a-La₂Si₂O₇, reaction Si-O + H2 → Si-H + H-O of one molecule with one Si-O bond, at one 1.61 Å bond picked as typical, with the attacked Si bonded to 4 O, and the leaving O to 1 Si and 2 La at angles of 100° and 143° to the bond, at the transition state by r2SCAN+rVV10 (remark: a learned potential made the glass; the attacked bond doesn't fully break) => atoms-in-molecules (AIM) charge on the Si undergoing attack 3.18 e, QTAIM charge of the leaving O atom -1.46 e, net atomic charge of the molecule's attacking H from Bader analysis -0.57 e, q_Bader(transferred H) 0.49 e
α-cristobalite SiO2(101) with 4.9 single silanols per nm², band of the Si-O stretch of OH bonded to Si (mixed with the motion of the slab's own bonds; 2 modes per cell) at the reacting site before the step O-HfI3* + NH3 → O-HfI2(NH2)* + HI (earlier: HfI4 binds at O-H and loses I as HI), 1.6 nm² cell by rev-vdW-DF2 => average interatomic distance in the bonds that stretch 1.629 Å
the aqueous conversion of [Pt(C6H5N3)(OH)4(H2O)] (octahedral, singlet, ligand bound by 1 ring N, protonated at ring N) to [Pt(C6H4N3)(OH)3(H2O)2] (octahedral, singlet, ligand bound by 1 ring N), balanced by liquid water; ligand, in any protonation state: benzotriazole by PBE0-D3(BJ)/SMD//B3LYP-D4 with no outer waters (remark: not checked against measurements) => change in standard Gibbs free energy at 25 °C 2.2 kJ mol⁻¹
Si_ad on the (111) face of Pt, 2.1 Si atoms/nm², most stable site by BEEF-vdW on rescaled rev-vdW-DF2 geometries (remark: the same calculation in rev-vdW-DF2 missed its lab check on pure metals) => adsorption energy of Si referenced to solid Si, negative if exothermic -1.50 eV
the reaction HCOOH* → HCOO* + H* on Ru(0001) precovered with 1.9 (MeCp) per nm², 1.59 nm² cell by RPBE//rev-vdW-DF2 (remark: the clean surface's cell may differ in width) => ETS(covered) − ETS(clean), both relative to the gas phase -0.04 eV
cubic Y2O3 in Ia-3, Ge on Y's site next to Ge on Y's site, charge -1, spin 1/2, on the Y site with 6 O at a mean 2.28 Å and the Y site with 6 O at a mean 2.28 Å, about C1 symmetry, nucleus: Ge with 3 O at 1.92 to 2.03 Å, part of the defect, 3.73 Å from the atom with the most spin by HSE06 (remark: this charge is never the stable one; the isotropic part lacks core polarization) => a_iso(⁷³Ge) -0.80 MHz, ⁷³Ge axial hyperfine parameter b (defined by A∥ = a + 2b) -0.10 MHz
amorphous In₂O₃, O atom (bonded to 3 In; 2.44 Å from the defect) at an O vacancy (charge +2; the missing O was bonded to 3 In; nearest metals In at 2.1 Å, In at 2.2 Å, In at 2.4 Å, In at 2.8 Å and In at 3.3 Å) by LAK on r2SCAN geometries (remark: such values missed their lab check; a learned potential made the glass) => ¹⁷O QCC (C_Q) 5.30 MHz
(OH + H)/AlN(101̄0) (one Al-OH bond per top Al, one N-H bond per top N), Zr atom (bonded to 4 Cl, and to 2 O of the surface) of intact adsorbed ZrCl4, coverage 1.08 per nm² by HSE06 ΔSCF on r2SCAN+rVV10 geometries (remark: not checked against measurements; the surface is metastable, as it has a lower form; less sure for a transition metal in a compound) => ΔEB(Zr 3d5/2) relative to Zr bound to 4 Cl in ZrCl₄(g) -2.15 eV
rhodium (100) surface, bare before adsorption, with 0.9 × 10¹⁴ Br atoms/cm² adsorbed, 1.15 nm² cell by RPBE//r2SCAN+rVV10 (remark: r2SCAN+rVV10 missed its lab check on level shifts) => vacuum level relative to the Fermi level 4.79 eV, Φ(modified) − Φ(unmodified) -0.13 eV
amorphous Ga₂O₃, O atom (bonded to 3 Ga; 3.11 Å from the defect) at an O vacancy (charge 0; the missing O was bonded to 2 Ga; nearest metals Ga at 1.4 Å, Ga at 1.6 Å, Ga at 2.7 Å, Ga at 3.6 Å and Ga at 3.6 Å) by r2SCAN (remark: such values missed their lab check; a learned potential made the glass) => ¹⁷O QCC (C_Q) 5.65 MHz, asymmetry parameter η of the electric field gradient tensor 0.26
the transition state of the gas-phase ligand exchange TaBr5 + SiH2I2 → TaBr4I + SiH2BrI, singlet path by ωB97X-D3(BJ) => distance between the Ta and Br atoms of the bond being broken 2.69 Å, Mayer bond order (MBO) of the Ta–Br bond being broken 0.58, distance between the Si and I atoms of the bond being broken 2.72 Å, Mayer bond order (MBO) of the Si–I bond being broken 0.64, r(Ta–I) for the bond being formed 2.81 Å, Mayer bond order of the forming Ta-I bond 0.76
wurtzite ZnO in P63mc, Ag on Zn's site, in its lowest form at each charge by HSE06 (remark: a doubtful electronic state; not checked against measurements) => defect level E(0/-1) − Ev, hydrostatic strain with ΔV/V₀ = -1.5% 1.160 eV, defect level E(0/-1) − Ev, hydrostatic strain with ΔV/V₀ = +1.5% 1.149 eV, thermodynamic transition level ε(0/-1) relative to the valence band maximum under +2% biaxial strain in the (001) plane 1.248 eV, (0/-1) charge transition level above the VBM at -1% strain under uniaxial stress along [100], most favorable defect orientation 1.132 eV
amorphous In-Ga-Zn oxide (In:Ga:Zn = 4:1:1), O atom (bonded to 2 In and 2 Ga; 2.57 Å from the defect) at an O vacancy holding one H (charge +1; as H on metal; the missing O was bonded to 3 In; nearest metals In at 2.1 Å, In at 2.3 Å, In at 2.5 Å, In at 3.1 Å and In at 3.2 Å) by HSE06 on r2SCAN geometries (remark: such values missed their lab check; a learned potential made the glass) => ¹⁷O QCC (C_Q) -3.45 MHz
amorphous InGaZnO₄, O atom (bonded to 1 In and 2 Ga; 2.41 Å from the defect) at an O vacancy holding one H (charge -1; as H on metal; the missing O was bonded to 2 Ga and 1 Zn; nearest metals Ga at 1.5 Å, Ga at 1.5 Å, Zn at 2.0 Å, Zn at 3.8 Å and In at 3.8 Å) by r2SCAN (remark: not checked against measurements; a learned potential made the glass; metals trap two of the electrons, and in HSE06 such forms are almost never as stable as charge +1; without the cell's charged background, about 0.2 eV higher per unit of positive charge; with the core hole its sign may differ) => initial-state ΔBE(O 1s) vs. the O mean in the defect-free film 0.04 eV, O 1s binding energy shift without final-state effects, relative to the same atom in the absence of the defect -0.26 eV
gaseous RuCp(CO), name: carbonyl(cyclopentadienyl)ruthenium by binary-encounter-Bethe (BEB) theory on G0W0 levels//ωB97X-D3(BJ) (remark: not checked against measurements) => Maxwell-averaged electron ionisation rate coefficient ⟨σv⟩ at Te = 2 eV 1.7e-15 m³/s, Maxwell-averaged electron ionisation rate coefficient ⟨σv⟩ at Te = 3 eV 8.9e-15 m³/s, Maxwell-averaged electron ionisation rate coefficient ⟨σv⟩ at Te = 5 eV 4.2e-14 m³/s, Maxwell-averaged electron ionisation rate coefficient ⟨σv⟩ at Te = 10 eV 1.8e-13 m³/s
a single In adatom at a close-packed step of Au(100) by r2SCAN+rVV10 => first-neighbour Au distance at the step foot 2.81 Å, Bader charge at the foot of the step 0.67 e, absolute Hirshfeld spin moment at the foot of the step 0.00 μB
otherwise H-covered Si(001)-2×1, reaction H2Se(g) → SeH* + H* (dissociative adsorption) at neighbouring atoms of two dimers in one row (bare Si and bare Si), 2.36 nm² cell by ωB97M-V//r2SCAN+rVV10 (remark: not checked against measurements) => precursor-state adsorption energy before reaction (negative = bound) -0.90 eV, energy of reaction, from isolated reactants to product -3.32 eV
near-interface H interstitial in Al₂O₃/Si(001), 1.0 Å into the amorphous Al2O3 from interface 2, the lower (001) face of Si against Al2O3, bonded to 1 O at charge +1, bonded to 1 Si at charge -1, Fermi level at the VBM of Si, against H2 molecules by HSE06 (remark: one site in one model; its depth differs with its charge; not checked against measurements) => formation energy for a defect charge of -1 1.24 eV
hexagonal La₂O₃ in P3̄m1, point defect Mn_La, charge -1, spin 5/2, about C3v symmetry, nucleus: La with 7 O at 2.39 to 2.73 Å, 5.83 Å from the atom with the most spin, mean of 3 alike by PBEsol on HSE06 geometries => Voronoi atomic spin population ρ 0.001 electrons
SiIOCH(CH₃)₂* → SiOCH(CH₃)₂* + I* on C49 TiSi₂(021) (Si-terminated, a < c < b setting) by optB88-vdW//rev-vdW-DF2 (remark: the same calculation in rev-vdW-DF2 missed its lab check; the surface itself rearranges; no saddle, as the path falls straight to the products) => activation energy along the proposed path, from the adsorbed reactant 0.08 eV
uncovered (110) face of tungsten, C atom (in C8H23N4Ti; bonded to 3 H and N; one of 6 alike) of reacted Ti(NMe2)4 (split into C8H23N4Ti (on W) and H (on W)), coverage 0.88 per nm² by r2SCAN ΔSCF on r2SCAN+rVV10 geometries (remark: not checked against measurements; other products may be lower; the hole is probably overscreened in this small cell; a charge-transfer final state, so the main line may lie higher) => core-level C 1s binding-energy shift (relative to C bonded to 3 H and N in gaseous Ti(NMe2)4, a mean over 8 such atoms, after adding the adsorbate-free surface's work function) 0.54 eV, final-state (screening) part of the C 1s shift (relative to C bonded to 3 H and N in gaseous Ti(NMe2)4, a mean over 8 such atoms, after adding the adsorbate-free surface's work function) -1.51 eV
Ru at the Σ3 (111)[1-10] symmetric tilt grain boundary in fcc Ir, one solute atom per 0.77 nm² by r2SCAN (remark: not checked against measurements) => surface segregation energy from a substitutional site in bulk Ir, solute at its most stable site on either fracture surface (negative if bound) -0.10 eV
an intermediate of the gas-phase ligand exchange Hf(N(CH3)2)4 + SiH2Cl2 → Hf(N(CH3)2)3Cl + SiH2ClN(CH3)2, singlet, with both the old and the new bonds by ωB97X-D3(BJ) => Si-N bond distance (bond that forms during the reaction) 1.95 Å, Mayer bond order of the new Si–N bond made by the reaction 0.66
HCN* → CH* + N* on θ-CuAl₂(101) (Al/Cu-terminated) by harmonic transition-state theory on r2SCAN+rVV10//rev-vdW-DF2 (remark: the same calculation in rev-vdW-DF2 missed its lab check on barriers; the surface itself rearranges) => log10 of the forward rate constant in s⁻¹ at 200 °C 4.6, log10 of the forward rate constant in s⁻¹ at 300 °C 6.1, log10 of the forward rate constant in s⁻¹ at 400 °C 7.2, log10 of the site-normalized backward rate constant in s⁻¹ at unit coverages, 300 °C 0.6, log10 of the probability of reaction per surface impingement from the gas at 300 °C 0.0